compound; system; method; shortest bond from adsorbate Ge to surface Mo [Å]
GeH4 adsorbate on the clean (110) surface of molybdenum; coverage 0.89 per nm², reacted: split into GeH (on Mo) and 3 × H (on Mo), 3 Ge-H bonds opened; RPBE; 2.54